Computed values

La6AgGa [I4/mmm], (100) surface, 10.6 Å film by HSE06 -> calculated bandgap 0.0 eV
monoclinic Sr2LaYO8 [Cm, no. 8] by HSE06 -> SrLaO4–SrYO4 mixing energy (C2/m endmembers as reference) 5.031 meV/atom
CaCo4As2, (100) film, about 14 Å thick (on the ordered crystal's own axes), with Sb for the outermost As by r²SCAN -> average DOS within approximately ±0.2 eV of the Fermi level 0.690 states/eV per atom, spin polarisation near the Fermi level -18.14 %, highest spin moment of any atom 1.804 Bohr magnetons
hexagonal TaNi3 [P6_3/mmc, no. 194], point defect Mo_Ta, site fraction 1/6 by PET-OMat-S (machine-learned potential) -> substitution energy 1.3 eV
BaIr [R-3m], neutral Ba vacancy, 28-atom cell by SOGGA11 (remark: doubtful) -> average DOS within approximately ±0.4 eV of the Fermi level 1.121 states/eV per atom, net spin magnetisation per cell 3.746 Bohr magnetons
orthorhombic ScAg2CoF7 [Imma, no. 74], point defect Cl_F (next to 1 Sc), site fraction 1/28 by r2SCANh (remark: not the ground state) -> calculated maximum gap around the Fermi energy 2.412 eV, net spin magnetisation per cell 12 Bohr magnetons, highest spin moment of any atom 2.721 Bohr magnetons
AgIn3Sb2Te2 [P-4m2], Cd substituting for In (next to 2 Sb and 2 Te), 1 in 12 by LDA -> calculated gap between the highest occupied and lowest unoccupied levels 0.000 eV
tetragonal YUO4 [I4_1/amd, no. 141], point defect Pa_U, site fraction 1/4 by PBEsol (remark: doubtful) -> average DOS within approximately ±0.4 eV of the Fermi level 0.692 states/eV per atom, spin polarisation near the Fermi level 78.55 %
tetragonal NbPd9Al2 [P4/mmm, no. 123] by PBEsol -> average DOS within approximately ±0.4 eV of the Fermi level 0.493 states/eV per atom
tetragonal Zr5Ag [P4/mmm, no. 123], neutral point defect Zr_Ag, 24-site supercell, μ_Ag at the Ag-rich limit by r2SCAN+rVV10 -> E_f 1.2 eV
monoclinic BeZnTe2 [Cm, no. 8], point defect Cu_Zn (site 2 of 2), site fraction 1/8 by HSE06 -> calculated maximum gap around the Fermi energy 2.525 eV, calculated gap between the highest occupied and lowest unoccupied levels 0.000 eV
3R-ScCuO2, point defect Si_O, site fraction 1/14 by r²SCAN -> substitution energy 7.7 eV
Li2SnS3 [Cc] by rSCAN (remark: doubtful: it includes the strain energy of another functional's geometry) -> ΔE_f -1.1 eV per atom
orthorhombic TiIrP [Pnma, no. 62], neutral point defect Ti_Ir, 24-site supercell by N12 -> average DOS within approximately ±0.4 eV of the Fermi level 0.563 states/eV per atom
PtAu [P63/mmc], (10-10) surface, 12.1 Å film by MVS -> average DOS within approximately ±0.4 eV of the Fermi level 0.607 states/eV per atom
orthorhombic dicalcium plumbide [Pnma, no. 62], (100) face, 11.0 Å thick film by PBEsol -> electron affinity χ 2.5 eV
tetragonal BaCuBi [I4_1md, no. 109], (110) face, 5.0 Å thick film by PBEsol -> ionisation energy 3.5 eV
monoclinic NbWS2Te2 [Cm, no. 8] by rVV10 -> ΔE_f -0.6 eV per atom
La4SnAsS2 [P2/m], Pb substituting for As, 1 in 4 by r2SCAN+SOC -> average DOS within approximately ±0.4 eV of the Fermi level 0.344 states/eV per atom
damiaoite (PtIn2), point defect Na_In, site fraction 1/16 by WC -> average DOS within approximately ±0.4 eV of the Fermi level 0.384 states/eV per atom
tetragonal Hf2AlGe4 [P-4m2, no. 115], point defect Mn_Hf, site fraction 1/8 by r²SCAN -> substitution energy 2.3 eV
Ni3Fe3Cu2 [Cmmm] by r²SCAN (remark: doubtful: the cell and its end members may not have kept one structure) -> Ni3Cu5–Ni3Fe5 mixing energy (Cmmm endmembers as reference) 19.03 meV/atom
tetragonal Ir8Al [I4/mmm, no. 139] by TM -> average DOS within approximately ±0.2 eV of the Fermi level 1.063 states/eV per atom
cubic Mn2CoGe [F-43m, no. 216] by PBEsol (remark: doubtful) -> average DOS within approximately ±0.4 eV of the Fermi level 0.786 states/eV per atom, spin polarisation near the Fermi level 64.07 %
orthorhombic zinc silicon nitride, point defect Pb_Si, site fraction 1/8 by HSE06 -> calculated maximum gap around the Fermi energy 3.688 eV, calculated gap between the highest occupied and lowest unoccupied levels 3.688 eV
tetragonal Fe11Co5 [P4/mmm, no. 123], neutral point defect Vac_Co (site 2 of 3), 32-site supercell by r²SCAN -> average outward displacement of the defect's nearest neighbors -0.073 angstrom, displacement d_max of the most displaced host atom 0.073 angstrom
rhombohedral Pt3Cu2 [R-3m, no. 166], (10-11) face, 9.4 Å thick film by PBEsol -> surface energy σ 2.2 J/m²
hexagonal Hf2Co3Al [P6_3/mmc, no. 194], (10-10) face, 8.7 Å thick film by r²SCAN (remark: doubtful) -> spin polarisation near the Fermi level -16.01 %, highest spin moment of any atom 1.695 Bohr magnetons
monoclinic Mo3VSe6Te2 [Cm, no. 8], point defect W_Mo (next to 6 Se), site fraction 1/6 by r2SCAN+D3(BJ) -> average DOS within approximately ±0.4 eV of the Fermi level 0.443 states/eV per atom
trigonal Cs2UI6 [P-3m1, no. 164], (10-10) face, 7.1 Å thick film by r²SCAN -> net magnetic moment μ 0.2 μB per atom
rock-salt InAs [Fm-3m], Bi substituting for As, 1 in 16 by PBEsol -> substitution energy 0.4 eV
rhombohedral Ni3CuAl3 [R3m, no. 160], (11-20) face, 6.7 Å thick film by HSE06 -> calculated bandgap 0.0 eV